Task: estimate the r²SCAN result for lanthanum-site strontium (Sr(La)) (12-fold site) in tetragonal LaMgSn2 [I-42m] (on 1 of 8 sublattice sites).
Answer: a-axis lattice constant 8.370 Å, cell parameter along the c axis 12.59 Å, average nearest-neighbor distance at the 12-coordinate dopant site 3.478 Å and relative change in volume per atom 0.341 %

Task: estimate the r²SCAN result for hexagonal FrO2Y [P63/mmc].
Answer: a-axis lattice constant 3.576 Å, cell parameter along the c axis 13.90 Å, volumetric mass density 7.418 g/cm^3, average nearest-neighbor distance ⟨dNN⟩ 2.543 Å and smallest interatomic separation 2.343 Å

Q: What does PBEsol give for Cl substituting for S (3-fold site) in a sheet of ZrS3 (16.7% Cl) (remark: doubtful: the k-mesh, or the interpolation on it, may be too coarse)?
A: The electron work function is 5.02 eV.

Task: estimate the r²SCAN result for the (0 0 1) monoclinic S3SnSr2 surface [C2/c] (film 11.9 angstroms in thickness).
Answer: E_surf 0.45 J/m^2

Q: What does LAK give for Rh substituting for Co in MgCoGe [P4/nmm] (1 in 8)?
A: The near-Fermi-level density of states (DOS, window half-width ≈ 0.4 eV) is 0.443 states/eV per atom.

Task: estimate the HSE06 result for CaTiF6 [Fm-3m].
Answer: computed band-gap energy 6.99 eV

Task: estimate the PBEsol result for a neutral oxygen self-interstitial (O(i)) in tetragonal cadmium ferrite [I41/amd] (relative to the pure elements, supercell of 28 atoms).
Answer: defect formation energy 1.27 eV

Q: What does PBEsol give for the (101) surface of Zr4CoPt [P4/mcc] (8.3 Å film)?
A: The E_surf is 1.96 J/m^2.

Task: estimate the BEEF-vdW result for the neutral oxygen interstitial (O(i)) in tetragonal Co3Fe [I4/mmm] (calculated in a cell of 32 atoms) (remark: doubtful).
Answer: total spin magnetic moment of the cell 57.68 Bohr magnetons

Q: What does MS-PBEl give for titanium-site niobium (Nb(Ti)) in monoclinic titanium disilicide [C2/c] (on 1 of 10 sublattice sites) (remark: doubtful: it includes the strain energy of another functional's geometry)?
A: The substitutional energy is 0.38 eV.

Q: What does r²SCAN give for trigonal C5NbSi2Ti2 [P3m1]?
A: The near-Fermi-level density of states (DOS, window half-width ≈ 0.4 eV) is 0.309 states/eV per atom.

Task: estimate the HSE06 result for the (0 1 0) monoclinic CdClO2Sb surface [P21/m] (film 12.0 angstroms in thickness).
Answer: E_surf 0.41 J/m^2

Q: What does HSE06 give for the (1 0 0) tetragonal Cr7V surface [I4/mmm] (film 6.0 angstroms in thickness)?
A: The electron work function is 4.90 eV.

Q: What does MS1 give for the (1 0 0) monoclinic Ir8Ni2V surface [C2/m] (film 19.5 angstroms in thickness)?
A: The near-Fermi-level density of states (DOS, window half-width ≈ 0.2 eV) is 0.997 states/eV per atom.

Task: estimate the HSE06 result for a (11-20) film of Ga3AlPSb3 (about 8 Å thick (on the ordered crystal's own axes)).
Answer: computed minimum direct band gap 1.758 eV

Task: estimate the PBEsol result for cubic O6RuSr2Ti [Fm-3m].
Answer: E_f -2.59 eV per atom

Task: estimate the r²SCAN result for mercury-site thallium (Tl(Hg)) in hexagonal AsBrHg3S4 [P63mc] (on 1 of 12 sublattice sites).
Answer: a-axis lattice constant 7.527 Å, cell parameter along the c axis 9.614 Å, average nearest-neighbor distance at the 3-coordinate dopant site 2.769 Å and relative change in volume per atom 0.793 %

Q: What does HSE06 give for the (11-20) hexagonal KLuO2 surface [P63/mmc] (film 5.0 angstroms in thickness)?
A: The average nearest-neighbor distance ⟨dNN⟩ is 2.233 Å, the film thickness t from the outermost nuclear positions is 4.644 Å and the smallest interatomic separation is 2.103 Å.

Q: What does optPBE-vdW give for the (1 0 0) monoclinic CdSnTe4Zn2 surface [C2/m] (film 13.7 angstroms in thickness)?
A: The electron work function is 4.72 eV.

Q: What does WC give for the (10-10) hexagonal Al6FeGe2 surface [P-62m] (film 5.8 angstroms in thickness)?
A: The near-Fermi-level density of states (DOS, window half-width ≈ 0.2 eV) is 0.357 states/eV per atom.

Task: estimate the r²SCAN result for a neutral C vacancy (next to 6 Nb) in TiNbGaC [P-3m1] (32-atom cell).
Answer: near-Fermi-level density of states (DOS, window half-width ≈ 0.4 eV) 0.474 states/eV per atom

Q: What does TM give for Rh5Co7 [P3m1]?
A: The near-Fermi-level density of states (DOS, window half-width ≈ 0.4 eV) is 1.101 states/eV per atom, the spin polarization P close to the Fermi level is -20.32 % and the largest local magnetic moment (spin contribution) is 1.944 Bohr magnetons.

Q: What does r²SCAN+D3(BJ) give for oxygen-site nitrogen (N(O)) (site 2 of 3) in orthorhombic Ca3MgO4 [Pmmm] (on 1 of 16 sublattice sites)?
A: The computed largest Eg near the Fermi energy is 2.386 eV and the computed gap between the highest occupied and lowest unoccupied levels is 1.151 eV.

Task: estimate the PET-MAD-S 1.6 (machine-learned potential) result for orthorhombic ordered Hg0.75Zn0.25Se0.25Te0.75 [Pmm2].
Answer: arithmetic mean of the Voigt and Reuss shear moduli 14.74 GPa, E_VRH 39.65 GPa, ν_VRH 0.345, polycrystalline P-wave velocity 2.925 km/s, aggregate shear-wave velocity VS 1.423 km/s and θD from the mean sound velocity 149.6 K